DFT results

According to harmonic transition-state theory on r²SCAN+rVV10//rev-vdW-DF2, cyclo[CH2CH2CH2CHCHCH]* → chd* + H* on Ir(211) (chd: 1,3-cyclohexadiene) (remark: the same calculation in rev-vdW-DF2 missed its lab check on barriers) has a log₁₀ of the forward rate constant kf (s⁻¹) at 200 °C of 10.1, a log₁₀ of the forward rate constant kf (s⁻¹) at 300 °C of 10.6, a log₁₀ of the forward rate constant kf (s⁻¹) at 400 °C of 10.9 and a log10 of the reverse reaction rate per site in s⁻¹ at unit coverages and 300 °C of 3.6.

At the harmonic transition-state theory on RPBE//rev-vdW-DF2 level, the reaction Co(EtCp)* + H* → Co* + EtCpH* on Al/Co-terminated CoAl(110) (EtCpH: 1-ethylcyclopentadiene) (remark: the saddle is only one stage's, and another may be higher; DFT didn't follow the whole path) shows a log10 of the forward rate coefficient in s⁻¹ per surface site at 200 °C, for unit coverages of the reactants of -14.7, a log10 of the forward rate coefficient in s⁻¹ per surface site at 300 °C, for unit coverages of the reactants of -10.2 and a log10 of the forward rate coefficient in s⁻¹ per surface site at 400 °C, for unit coverages of the reactants of -7.0.

At the harmonic transition-state theory on RPBE//rev-vdW-DF2 level, the elementary step Ta(NH)F* → TaNF* + H* on the N-terminated (10-11) surface of ε-phase TaN shows a log₁₀ of the forward rate constant kf (s⁻¹) at 200 °C of 4.8, a log₁₀ of the forward rate constant kf (s⁻¹) at 300 °C of 6.2, a log₁₀ of the forward rate constant kf (s⁻¹) at 400 °C of 7.2 and a log10 of the reverse reaction rate per site in s⁻¹ at unit coverages and 300 °C of 0.5.

According to harmonic transition-state theory on r²SCAN+rVV10//rev-vdW-DF2, CH3CHCH2* → CH3CHCH* + H* on Ru(0001) (remark: the same calculation in rev-vdW-DF2 missed its lab check on barriers) has a log₁₀ of the forward rate constant kf (s⁻¹) at 200 °C of 11.6, a log₁₀ of the forward rate constant kf (s⁻¹) at 300 °C of 11.9, a log₁₀ of the forward rate constant kf (s⁻¹) at 400 °C of 12.1, a log10 of the reverse reaction rate per site in s⁻¹ at unit coverages and 300 °C of 7.4 and a log₁₀ of the surface reaction probability per collision from the gas phase at 300 °C of 0.0.

According to harmonic transition-state theory on optB88-vdW//rev-vdW-DF2, the decomposition of surface-bound CH3NH2 to surface-bound CH3 and NH2 on aluminum-terminated Al3Ti(110) (remark: the same calculation in rev-vdW-DF2 missed its lab check on barriers) has a log₁₀ of the forward rate constant kf (s⁻¹) at 200 °C of -4.3, a log₁₀ of the forward rate constant kf (s⁻¹) at 300 °C of -1.1, a log₁₀ of the forward rate constant kf (s⁻¹) at 400 °C of 1.2, a log10 of the reverse reaction rate per site in s⁻¹ at unit coverages and 300 °C of -8.3 and a log₁₀ of the surface reaction probability per collision from the gas phase at 300 °C of -8.9.

According to harmonic transition-state theory on r²SCAN+rVV10//rev-vdW-DF2, the reaction Ti(CH3CH(CH3)O)2N* + H* → Ti(CH3CH(CH3)O)N* + CH3CH(CH3)OH* on N/Ti-terminated TiN(100) (remark: the same calculation in rev-vdW-DF2 missed its lab check on barriers; the saddle is only one stage's, and another may be higher; DFT didn't follow the whole path) has a log10 of the forward rate coefficient in s⁻¹ per surface site at 200 °C, for unit coverages of the reactants of -10.6, a log10 of the forward rate coefficient in s⁻¹ per surface site at 300 °C, for unit coverages of the reactants of -6.5 and a log10 of the forward rate coefficient in s⁻¹ per surface site at 400 °C, for unit coverages of the reactants of -3.6.

According to harmonic transition-state theory on optB88-vdW//rev-vdW-DF2, CH3NH* → CH2NH* + H* on Mo(321) (remark: the same calculation in rev-vdW-DF2 missed its lab check on barriers) has a log₁₀ of the forward rate constant kf (s⁻¹) at 200 °C of 7.7, a log₁₀ of the forward rate constant kf (s⁻¹) at 300 °C of 8.5, a log₁₀ of the forward rate constant kf (s⁻¹) at 400 °C of 9.1 and a log10 of the reverse reaction rate per site in s⁻¹ at unit coverages and 300 °C of 6.6.

According to harmonic transition-state theory on rev-vdW-DF2, decomposition of surface-bound cyclo[CH(SiCl3)CHCHCHCH] to surface cyclopentadienyl and surface SiCl3 on NiSi2(111) terminated by Si (remark: this method missed its lab check on barriers) has a log₁₀ of the forward rate constant kf (s⁻¹) at 200 °C of -1.5, a log₁₀ of the forward rate constant kf (s⁻¹) at 300 °C of 1.2, a log₁₀ of the forward rate constant kf (s⁻¹) at 400 °C of 3.0, a log10 of the reverse reaction rate per site in s⁻¹ at unit coverages and 300 °C of -1.5 and a log₁₀ of the surface reaction probability per collision from the gas phase at 300 °C of -5.4.

According to harmonic transition-state theory on rev-vdW-DF2, the reaction CH2NCH* → CH2NC* + H* on Ni-terminated δ-Ni2Si(100) (axes b < a < c) (remark: this method missed its lab check on barriers) has a log₁₀ of the forward rate constant kf (s⁻¹) at 200 °C of 3.9, a log₁₀ of the forward rate constant kf (s⁻¹) at 300 °C of 5.3, a log₁₀ of the forward rate constant kf (s⁻¹) at 400 °C of 6.4 and a log10 of the reverse reaction rate per site in s⁻¹ at unit coverages and 300 °C of 5.4.

According to harmonic transition-state theory on optB88-vdW//rev-vdW-DF2, splitting of chemisorbed CH2CCH into adsorbed CHCCH and a hydrogen adatom on Si-terminated CoSi2(111) (remark: the same calculation in rev-vdW-DF2 missed its lab check on barriers) has a log₁₀ of the forward rate constant kf (s⁻¹) at 200 °C of -0.7, a log₁₀ of the forward rate constant kf (s⁻¹) at 300 °C of 1.8, a log₁₀ of the forward rate constant kf (s⁻¹) at 400 °C of 3.5 and a log10 of the reverse reaction rate per site in s⁻¹ at unit coverages and 300 °C of 4.2.

According to harmonic transition-state theory on RPBE//rev-vdW-DF2, the reaction AlH(CH3)2Cl* + RhCl2* → AlH(CH3)Cl* + Rh(CH3)Cl2* on Al/Rh-terminated RhAl(110) (remark: a bond is so stretched that an adsorbate may be little more than its pieces; the barrier may be far too high, as the path may not begin at the reactant's lowest pose) has a log10 of the forward rate coefficient in s⁻¹ per surface site at 200 °C, for unit coverages of the reactants of -1.2, a log10 of the forward rate coefficient in s⁻¹ per surface site at 300 °C, for unit coverages of the reactants of 1.2 and a log10 of the forward rate coefficient in s⁻¹ per surface site at 400 °C, for unit coverages of the reactants of 2.9.

According to harmonic transition-state theory on optB88-vdW//rev-vdW-DF2, the reaction CH3OH* → CH3* + OH* on Rh(111) precovered with 1.9 acac per nm² (1.57 nm² cell, acac: acetylacetonate) (remark: the same calculation in rev-vdW-DF2 missed its lab check on clean surfaces' barriers) has a log₁₀ of the forward rate constant kf (s⁻¹) at 200 °C of -5.6, a log₁₀ of the forward rate constant kf (s⁻¹) at 300 °C of -2.3, a log₁₀ of the forward rate constant kf (s⁻¹) at 400 °C of 0.0, a log10 of the reverse reaction rate per site in s⁻¹ at unit coverages and 300 °C of -3.3 and a base-10 logarithm of the reaction probability per incident gas molecule at 300 °C, if not blocked by the layer of -10.6.

According to harmonic transition-state theory on rev-vdW-DF2, splitting of chemisorbed NbBr4 into adsorbed NbBr3 and a bromine adatom on Si-terminated NbSi2(10-12) (remark: this method missed its lab check on barriers) has a log₁₀ of the forward rate constant kf (s⁻¹) at 200 °C of 11.1, a log₁₀ of the forward rate constant kf (s⁻¹) at 300 °C of 11.3 and a log₁₀ of the forward rate constant kf (s⁻¹) at 400 °C of 11.5.

At the harmonic transition-state theory on r²SCAN+rVV10//rev-vdW-DF2 level, the reaction Sc(cyclo[CCHCHCHCH])Cp2* → ScCp2* + cyclo[CCHCHCHCH]* on Al/Sc-terminated Al3Sc(111) (remark: the same calculation in rev-vdW-DF2 missed its lab check on barriers; the surface itself rearranges) shows a log₁₀ of the forward rate constant kf (s⁻¹) at 200 °C of 4.2, a log₁₀ of the forward rate constant kf (s⁻¹) at 300 °C of 5.6, a log₁₀ of the forward rate constant kf (s⁻¹) at 400 °C of 6.6 and a log10 of the reverse reaction rate per site in s⁻¹ at unit coverages and 300 °C of 6.9.

At the harmonic transition-state theory on RPBE//rev-vdW-DF2 level, the reaction Ru(Me-amd)(CO)2* → Ru(Me-amd)(CO)* + CO* on Al-terminated RuAl(100) (Me-amd: N,N'-dimethylacetamidinate) (remark: the saddle has no imaginary mode on a rigid slab; the barrier may be too low, as DFT didn't follow the whole path) shows a log₁₀ of the forward rate constant kf (s⁻¹) at 200 °C of -1.5, a log₁₀ of the forward rate constant kf (s⁻¹) at 300 °C of 1.0, a log₁₀ of the forward rate constant kf (s⁻¹) at 400 °C of 2.8 and a log10 of the reverse reaction rate per site in s⁻¹ at unit coverages and 300 °C of 3.4.

At the harmonic transition-state theory on RPBE//rev-vdW-DF2 level, the reaction SiCl(CH3)2* → Si(CH3)2* + Cl* on Co(0001) shows a log₁₀ of the forward rate constant kf (s⁻¹) at 200 °C of 11.5, a log₁₀ of the forward rate constant kf (s⁻¹) at 300 °C of 11.6, a log₁₀ of the forward rate constant kf (s⁻¹) at 400 °C of 11.7 and a log10 of the reverse reaction rate per site in s⁻¹ at unit coverages and 300 °C of 8.7.

According to harmonic transition-state theory on optB88-vdW//rev-vdW-DF2, the surface reaction SiHF3_ads → SiHF2_ads + F_ads on CoSi(100), Co/Si termination (remark: the same calculation in rev-vdW-DF2 missed its lab check on barriers) has a log₁₀ of the forward rate constant kf (s⁻¹) at 200 °C of 5.4, a log₁₀ of the forward rate constant kf (s⁻¹) at 300 °C of 6.6, a log₁₀ of the forward rate constant kf (s⁻¹) at 400 °C of 7.4, a log10 of the reverse reaction rate per site in s⁻¹ at unit coverages and 300 °C of 10.1 and a log₁₀ of the surface reaction probability per collision from the gas phase at 300 °C of -0.2.

According to harmonic transition-state theory on rev-vdW-DF2, SiHF2(ads) → SiF2(ads) + H(ads) on NiSi(010) (Ni/Si termination, b < a < c) (remark: this method missed its lab check on barriers) has a log₁₀ of the forward rate constant kf (s⁻¹) at 200 °C of 11.1, a log₁₀ of the forward rate constant kf (s⁻¹) at 300 °C of 11.5, a log₁₀ of the forward rate constant kf (s⁻¹) at 400 °C of 11.8 and a log10 of the reverse reaction rate per site in s⁻¹ at unit coverages and 300 °C of 8.0.

According to harmonic transition-state theory on RPBE//rev-vdW-DF2, the elementary step CHC(C)O* + * → CCO* + CH* on Cu(111) (remark: a lower path, on which other bonds change too, may exist) has a log₁₀ of the forward rate constant kf (s⁻¹) at 200 °C of 7.8, a log₁₀ of the forward rate constant kf (s⁻¹) at 300 °C of 8.8, a log₁₀ of the forward rate constant kf (s⁻¹) at 400 °C of 9.5 and a log10 of the reverse reaction rate per site in s⁻¹ at unit coverages and 300 °C of 0.4.

At the harmonic transition-state theory on RPBE//rev-vdW-DF2 level, formation of TiCl3* and H2* from TiHCl3* and H* on Al-terminated γ-TiAl(110) (remark: the saddle is only one stage's, and another may be higher; DFT didn't follow the whole path) shows a log10 of the forward rate coefficient in s⁻¹ per surface site at 200 °C, for unit coverages of the reactants of -0.9, a log10 of the forward rate coefficient in s⁻¹ per surface site at 300 °C, for unit coverages of the reactants of 1.7 and a log10 of the forward rate coefficient in s⁻¹ per surface site at 400 °C, for unit coverages of the reactants of 3.4.

At the harmonic transition-state theory on optB88-vdW//rev-vdW-DF2 level, the reaction Ir(acac)* → Ir(CH3C(O)CHC(CH2)O)* + H* on Al/Ir-terminated IrAl(110) (acac: acetylacetonate) (remark: the same calculation in rev-vdW-DF2 missed its lab check on barriers) shows a log₁₀ of the forward rate constant kf (s⁻¹) at 200 °C of 5.6, a log₁₀ of the forward rate constant kf (s⁻¹) at 300 °C of 6.9, a log₁₀ of the forward rate constant kf (s⁻¹) at 400 °C of 7.7 and a log10 of the reverse reaction rate per site in s⁻¹ at unit coverages and 300 °C of 2.7.

At the harmonic transition-state theory on rev-vdW-DF2 level, Si3H8* dissociation to SiH3SiH2SiH2* + H* over the Ru/Si-terminated CsCl-type RuSi(110) slab (remark: this method missed its lab check on barriers; an adsorbate has partly split; the surface itself rearranges; it probably has a faster way to split) shows a log₁₀ of the forward rate constant kf (s⁻¹) at 200 °C of 4.9, a log₁₀ of the forward rate constant kf (s⁻¹) at 300 °C of 6.2, a log₁₀ of the forward rate constant kf (s⁻¹) at 400 °C of 7.1 and a log10 of the reverse reaction rate per site in s⁻¹ at unit coverages and 300 °C of 6.8.

According to harmonic transition-state theory on rev-vdW-DF2, splitting of chemisorbed SiClCH3 into adsorbed SiCH3 and a chlorine adatom on Si-terminated TaSi2(10-12) (remark: this method missed its lab check on barriers) has a log₁₀ of the forward rate constant kf (s⁻¹) at 200 °C of 9.6, a log₁₀ of the forward rate constant kf (s⁻¹) at 300 °C of 10.1, a log₁₀ of the forward rate constant kf (s⁻¹) at 400 °C of 10.5 and a log10 of the reverse reaction rate per site in s⁻¹ at unit coverages and 300 °C of 4.0.

At the harmonic transition-state theory on r²SCAN+rVV10//rev-vdW-DF2 level, the decomposition of surface-bound Ta(CH3)3 to surface-bound Ta(CH3)2 and CH3 on aluminum-terminated Al3Ta(110) (remark: the same calculation in rev-vdW-DF2 missed its lab check on barriers; the saddle has no imaginary mode on a rigid slab) shows a log₁₀ of the forward rate constant kf (s⁻¹) at 200 °C of 6.7, a log₁₀ of the forward rate constant kf (s⁻¹) at 300 °C of 7.9, a log₁₀ of the forward rate constant kf (s⁻¹) at 400 °C of 8.8 and a log10 of the reverse reaction rate per site in s⁻¹ at unit coverages and 300 °C of 8.2.

At the harmonic transition-state theory on r²SCAN+rVV10//rev-vdW-DF2 level, the reaction Ir(acac)(CO)* → Ir(acac)* + CO* on Si-terminated IrSi(011) (axes b < a < c) (acac: acetylacetonate) (remark: the same calculation in rev-vdW-DF2 missed its lab check on barriers; the barrier may be far too high, as the path may not begin at the reactant's lowest pose) shows a log₁₀ of the forward rate constant kf (s⁻¹) at 200 °C of -9.0, a log₁₀ of the forward rate constant kf (s⁻¹) at 300 °C of -4.9, a log₁₀ of the forward rate constant kf (s⁻¹) at 400 °C of -2.0 and a log10 of the reverse reaction rate per site in s⁻¹ at unit coverages and 300 °C of 5.5.